Computed values

compound  space group  functional  result
LuPd4Sc2Si4  Immm, orthorhombic  DFT-r2SCAN  ΔEf -1.0 eV per atom
F6FeFr  R-3m, rhombohedral  r2SCAN+U  ab-plane hole mass 21 mₑ; m*h,∥c 33 mₑ
PdSb2Tb  P4/nmm, tetragonal  DFT-r2SCAN  optical absorption per unit volume of a small spherical particle in water between 400 and 700 nm 20 μm²/μm³; optical absorption per unit volume of a small spherical particle in water between 700 and 1350 nm 5.2 μm²/μm³
Na2BaUF8  P1  r2SCAN+U  magnetization M 0.2 μB per atom
B2PdPt2  Cc, monoclinic  DFT-r2SCAN  real dielectric function ε1(633 nm) 9.3; dielectric loss factor ε″ at 633 nm wavelength 20
AgGaY  Imm2, orthorhombic  DFT-r2SCAN  EFG Vzz (Ag) 13.9 ×10²¹ V/m²; quadrupole asymmetry parameter for silver 0.09; EFG Vzz (Ga) 5.56 ×10²¹ V/m²; quadrupole asymmetry parameter for gallium 0.06; absolute value of eQV_zz/h at the gallium nucleus 23.0 MHz; highest Ga NQR frequency 11.5 MHz
Ba2PdIn3  Cm  DFT-r2SCAN  EFG Vzz (Pd) 6.18 ×10²¹ V/m²; quadrupole asymmetry parameter for palladium 0.83; absolute value of eQV_zz/h at the palladium nucleus 98.6 MHz; highest Pd NQR frequency 26.8 MHz
Tl4Y3NpSe8  R-3m  r2SCAN+rVV10  Bader partial charge averaged over Tl sites 0.57 e; Bader partial charge averaged over Y sites 1.95 e; Bader partial charge averaged over Np sites 1.78 e; Bader partial charge averaged over Se sites -1.24 e
B2CPt2Y  I4/mmm, tetragonal  DFT-r2SCAN  interband ε2 at 3 eV 13; interband ε2 at 5 eV 7.8
FeO5Y2  Pnma, orthorhombic  DFT-HSE06  calculated Eg^dir 0.81 eV
AlBS3  Cmc21  DFT-HSE06  calculated band gap 3.2 eV
Ag5AlZn  Cmcm, orthorhombic  DFT-r2SCAN  unscreened free-carrier plasma energy ħω_p 6.34 eV; lowest bare plasma energy over all polarisations 5.94 eV; first (lowest) plasmon energy 8.82 eV; localized surface plasmon resonance quality factor −ε1/ε2 at 633 nm 1.0; solar absorptance αs (opaque) 24 %; T_vis of a 10 nm film 28 %
YFe4As2  P42/mnm  DFT-r2SCAN  Bader partial charge averaged over Y sites 1.68 e; Bader partial charge averaged over Fe sites 0.21 e; Bader partial charge averaged over As sites -1.26 e
Rb2K3InI6  C2/m  r2SCAN+rVV10  hull distance 16 meV/atom; cohesive energy Ec 2.80 eV per atom; density ρ 3.61 g/cc; ΔHf (incl. SOC) -1.472 eV per atom
Hf6MnZn5  Immm  DFT-r2SCAN  worst-axis ρ0λ 34.0 ×10⁻¹⁶ Ω m²
ScCo2Sb  Fm-3m  DFT-r2SCAN  atomic volume 15 Å^3/atom
MoVW2  F-43m, cubic  DFT-r2SCAN  DOS(EF) (with SOC) 0.44 per eV per atom
C2H7N11  P-1, triclinic  r2SCAN+rVV10 shifted to the HSE06 gap  direct absorption onset at α = 1 μm⁻¹ 4.90 eV; calculated offset of the absorption onset above the band gap 0.16 eV; direct absorption onset at α = 10 μm⁻¹ 5.44 eV; linear absorption coefficient (direct transitions, 589 nm) 0.00 per μm; photovoltaic efficiency limit of a 0.5 μm film from direct optical transitions 0.0 %
MgRhZr  P4/nmm, tetragonal  DFT-r2SCAN  minimum Zr–Rh interatomic distance 2.75 Å; minimum Mg–Rh interatomic distance 2.79 Å
C15H14N3O2Pd  P-1, triclinic  r2SCAN+rVV10  hull distance 258 meV/atom; cohesive energy Ec 5.00 eV per atom; density ρ 1.86 g/cc
Ba6In2OPt  Fm-3m, cubic  DFT-r2SCAN  EFG Vzz (O) 0.00 ×10²¹ V/m²
Ga3Pa3RhRu2  P-62m, hexagonal  DFT-r2SCAN  6d-projected local density of states at the Fermi level per eV per protactinium atom 0.43; 5f-projected local density of states at the Fermi level per eV per protactinium atom 0.97; 4d-projected local density of states at the Fermi level per eV per ruthenium atom 0.34; 4d-projected local density of states at the Fermi level per eV per rhodium atom 0.21; 4s-projected local density of states at the Fermi level per eV per gallium atom 0.021; 4p-projected local density of states at the Fermi level per eV per gallium atom 0.27
NbSn  P213  DFT-r2SCAN  lightness in the CIE L*a*b* color space 74; CIELAB red-green coordinate a* 3; CIELAB yellow-blue coordinate b* -1; CIELAB chroma C* 3
PoSe4Sr5  I4/m, tetragonal  r2SCAN with spin–orbit coupling  valence-band spin splitting Δv 0.00 meV; α (VB spin splitting) 0.00 eV Å; SOC-induced conduction-band spin splitting 0.00 meV; spin-splitting strength α in the conduction band 0.00 eV Å
Ni4Pt3Rh2  C2/m, monoclinic  DFT-r2SCAN  ΔEf -0.1 eV per atom
Bi2PbS2Se2  R-3m, rhombohedral  r2SCAN+rVV10  EFG Vzz (Pb) -0.91 ×10²¹ V/m²; quadrupole asymmetry parameter for lead 0.00; EFG Vzz (Bi) 0.183 ×10²¹ V/m²; quadrupole asymmetry parameter for bismuth 0.00; absolute value of eQV_zz/h at the bismuth nucleus 1.87 MHz; highest Bi NQR frequency 0.312 MHz
GeLaPd2Si  I4mm, tetragonal  DFT-r2SCAN  5d-projected local density of states at the Fermi level per eV per lanthanum atom 0.70; 4f-projected local density of states at the Fermi level per eV per lanthanum atom 0.075; 4d-projected local density of states at the Fermi level per eV per palladium atom 0.35; 4s-projected local density of states at the Fermi level per eV per germanium atom 0.049; 4p-projected local density of states at the Fermi level per eV per germanium atom 0.41; 3p-projected local density of states at the Fermi level per eV per silicon atom 0.36
Cs2PuO2Cl4  C2/m  r2SCAN+U  electron occupation of the 5p subshell per cesium atom 6.0; occupied Cs 5p band centre relative to the VBM -6.00 eV; electron occupation of the 6d subshell per plutonium atom 1.7; occupied Pu 6d band centre relative to the VBM -2.98 eV; electron occupation of the 5f subshell per plutonium atom 4.9; occupied Pu 5f band centre relative to the VBM -2.01 eV
Ga2Sn5Y4  P2/m, monoclinic  DFT-r2SCAN  free-carrier plasma frequency 3.41 eV; root-mean-square Fermi velocity 6.64 ×10⁵ m/s; interconnect figure of merit ρλ 30.5 ×10⁻¹⁶ Ω m²; ωp,min 2.57 eV; maximum Drude plasma frequency 4.27 eV; best-axis ρλ 21.7 ×10⁻¹⁶ Ω m²
GaSr2Zn3  Cm, monoclinic  DFT-r2SCAN  C46 4.9 GPa
NiPtZnAl  P4mm  DFT-r2SCAN  atomic volume 13 Å^3/atom
CeSe6Tl3Y2  C2/m, monoclinic  r2SCAN+rVV10  atomic volume 29 Å^3/atom